Simulation summary

With DFT-LDA, we obtain for perovskite SrTiO3 with 3 Ba for Sr in 4 formula units (lowest arrangement found, (001) film clamped to the lattice of LaNiO3, space group P4mm, pseudocubic axes a ≤ b) (remark: the same calculation in r2SCAN+rVV10 missed its lab check; for one orientation of the dopants; the cell is polar, so this may be a frozen ferroelectric's response; r2SCAN+rVV10 missed a lab check of how strain shifts anatase's soft mode; omits the quantum motion that keeps real SrTiO3 non-polar) a soft-mode frequency along the a axis of 188 cm-1, a soft-mode frequency (E ∥ b) of 188 cm-1, a soft-mode frequency ω$_{s}$ in the c direction of 172 cm-1, a soft-mode fraction of the ionic dielectric constant along a of 0.12, a fractional soft-mode contribution to ε$_{ion}$ along b of 0.12 and a soft-mode fraction of the ionic dielectric constant along c of 0.53. Calculations on perovskite SrTiO$_{3}$ with 1 Sc and 1 Nb both substituting for Ti per 4 formula units (lowest-energy configuration found, zero stress, space group P1, pseudocubic axes with a ≤ b ≤ c) with DFT-LDA (remark: the same calculation in r2SCAN+rVV10 missed its lab check; functionals disagree on how polar it is; the cell is polar, so this may be a frozen ferroelectric's response; omits the quantum motion that keeps real SrTiO3 non-polar) yield a soft-mode frequency along the a axis of 63 cm-1, a soft-mode frequency (E ∥ b) of 31 cm-1, a soft-mode frequency ω$_{s}$ in the c direction of 104 cm-1, a soft-mode fraction of the ionic dielectric constant along a of 0.83, a fractional soft-mode contribution to ε$_{ion}$ along b of 0.24 and a soft-mode fraction of the ionic dielectric constant along c of 0.26. With DFT-LDA, we obtain for rutile TiO2 with 4 interstitial H and 1 Ti vacancy in 8 formula units (lowest-energy configuration found, relaxed to zero stress, space group P1, parent rutile axes with a ≤ b) (remark: the same calculation in r2SCAN+rVV10 missed its lab check; undoped rutile TiO2 comes out much too soft) a soft-mode frequency along the a axis of 86 cm-1, a soft-mode frequency (E ∥ b) of 86 cm-1, a soft-mode frequency ω$_{s}$ in the c direction of 160 cm-1, a soft-mode fraction of the ionic dielectric constant along a of 0.24, a fractional soft-mode contribution to ε$_{ion}$ along b of 0.37 and a soft-mode fraction of the ionic dielectric constant along c of 0.19. With DFT (PBEsol), we obtain for Ba-site-substituted BaZrO$_{3}$ in the perovskite structure (6 Ca per 8 f.u.) (single SQS realization in space group P42mc, no external stress, a ≤ b ≤ c in the pseudocubic frame) (remark: the same calculation in r2SCAN+rVV10 missed its lab check; the perovskite cell's tilts and polarity may come from its cation order; the cell is polar, so this may be a frozen ferroelectric's response) a soft-mode frequency along the a axis of 125 cm-1, a soft-mode frequency (E ∥ b) of 44 cm-1, a soft-mode frequency ω$_{s}$ in the c direction of 44 cm-1, a soft-mode fraction of the ionic dielectric constant along a of 0.14, a fractional soft-mode contribution to ε$_{ion}$ along b of 0.54 and a soft-mode fraction of the ionic dielectric constant along c of 0.54. Calculations on perovskite-phase CaZrO$_{3}$ ((001)-oriented film under -3% biaxial strain, space group P21/m, pseudocubic setting with a ≤ b) with r²SCAN+rVV10 (remark: this method missed its lab check; r2SCAN+rVV10 missed a lab check of how strain shifts anatase's soft mode) yield a soft-mode frequency along the a axis of 224 cm-1, a soft-mode frequency (E ∥ b) of 80 cm-1, a soft-mode frequency ω$_{s}$ in the c direction of 116 cm-1, a soft-mode fraction of the ionic dielectric constant along a of 0.32, a fractional soft-mode contribution to ε$_{ion}$ along b of 0.50 and a soft-mode fraction of the ionic dielectric constant along c of 0.37. Calculations on perovskite SrTiO$_{3}$ with 1 Al and 1 Ta both substituting for Ti per 4 formula units (stress-free P4/m structure, most stable ordering found, pseudocubic frame with a ≤ b ≤ c) with DFT-LDA (remark: the same calculation in r2SCAN+rVV10 missed its lab check; omits the quantum motion that keeps real SrTiO3 non-polar) yield a soft-mode frequency along the a axis of 132 cm-1, a soft-mode frequency (E ∥ b) of 132 cm-1, a soft-mode frequency ω$_{s}$ in the c direction of 109 cm-1, a soft-mode fraction of the ionic dielectric constant along a of 0.14, a fractional soft-mode contribution to ε$_{ion}$ along b of 0.14 and a soft-mode fraction of the ionic dielectric constant along c of 0.77. With DFT (PBEsol), we obtain for rutile TiO2 with 1 Mg for Ti and 1 O vacancy in 8 formula units (lowest arrangement found, (110) film clamped to the lattice of SnO2, space group P1, the ideal rutile cell's axes a ≤ b) (remark: the same calculation in r2SCAN+rVV10 missed its lab check; for one orientation of the dopants; the cell is polar, so this may be a frozen ferroelectric's response; r2SCAN+rVV10 missed a lab check of how strain shifts anatase's soft mode; undoped rutile TiO2 comes out much too soft) a soft-mode frequency along the a axis of 54 cm-1, a soft-mode frequency (E ∥ b) of 54 cm-1, a soft-mode frequency ω$_{s}$ in the c direction of 284 cm-1, a soft-mode fraction of the ionic dielectric constant along a of 0.14, a fractional soft-mode contribution to ε$_{ion}$ along b of 0.16 and a soft-mode fraction of the ionic dielectric constant along c of 0.12. With DFT (PBEsol), we obtain for gallium- and antimony-doped TiO$_{2}$ anatase (2 Ga and 2 Sb in place of titanium in 8 formula units) (most favorable arrangement found, P2 symmetry, no external stress, a ≤ b in the ideal anatase frame) (remark: the same calculation in r2SCAN+rVV10 missed its lab check) a soft-mode frequency along the a axis of 260 cm-1, a soft-mode frequency (E ∥ b) of 260 cm-1, a soft-mode frequency ω$_{s}$ in the c direction of 176 cm-1, a soft-mode fraction of the ionic dielectric constant along a of 0.33, a fractional soft-mode contribution to ε$_{ion}$ along b of 0.33 and a soft-mode fraction of the ionic dielectric constant along c of 0.15. With DFT (PBEsol), we obtain for perovskite-phase BaSnO$_{3}$ ((110) film at +2% biaxial strain, space group Ibam, pseudocubic axes a ≤ b) (remark: the same calculation in r2SCAN+rVV10 missed its lab check; its symmetry isn't settled; r2SCAN+rVV10 missed a lab check of how strain shifts anatase's soft mode) a soft-mode frequency along the a axis of 105 cm-1, a soft-mode frequency (E ∥ b) of 105 cm-1 and a soft-mode frequency ω$_{s}$ in the c direction of 122 cm-1. With DFT (PBEsol), we obtain for Al-doped rutile TiO$_{2}$ with 1 Al replacing Ti and 1 interstitial H per 8 formula units ((110) film at a biaxial strain of -2%, lowest-energy atomic arrangement found, space group P1, ideal rutile basis with a ≤ b) (remark: the same calculation in r2SCAN+rVV10 missed its lab check; the cell is polar, so this may be a frozen ferroelectric's response; r2SCAN+rVV10 missed a lab check of how strain shifts anatase's soft mode; undoped rutile TiO2 comes out much too soft) a soft-mode frequency along the a axis of 173 cm-1, a soft-mode frequency (E ∥ b) of 151 cm-1, a soft-mode frequency ω$_{s}$ in the c direction of 173 cm-1, a soft-mode fraction of the ionic dielectric constant along a of 0.13, a fractional soft-mode contribution to ε$_{ion}$ along b of 0.16 and a soft-mode fraction of the ionic dielectric constant along c of 0.12. Calculations on perovskite SrTiO3 with 1 Zn for Sr in 8 formula units (stress-free, space group Amm2, pseudocubic axes a ≤ b ≤ c) with r²SCAN+rVV10 (remark: this method missed its lab check; the cell is polar, so this may be a frozen ferroelectric's response; omits the quantum motion that keeps real SrTiO3 non-polar) yield a soft-mode frequency along the a axis of 86 cm-1, a soft-mode frequency (E ∥ b) of 160 cm-1, a soft-mode frequency ω$_{s}$ in the c direction of 160 cm-1, a soft-mode fraction of the ionic dielectric constant along a of 0.48, a fractional soft-mode contribution to ε$_{ion}$ along b of 0.13 and a soft-mode fraction of the ionic dielectric constant along c of 0.13. Calculations on perovskite CaTiO$_{3}$ with 1 N and 1 F both substituting for O per 8 formula units (lowest-energy configuration found, zero stress, space group P1, pseudocubic axes with a ≤ b ≤ c) with DFT-LDA (remark: the same calculation in r2SCAN+rVV10 missed its lab check; functionals disagree on how polar it is) yield a soft-mode frequency along the a axis of 197 cm-1, a soft-mode frequency (E ∥ b) of 119 cm-1, a soft-mode frequency ω$_{s}$ in the c direction of 61 cm-1, a soft-mode fraction of the ionic dielectric constant along a of 0.22, a fractional soft-mode contribution to ε$_{ion}$ along b of 0.22 and a soft-mode fraction of the ionic dielectric constant along c of 0.88.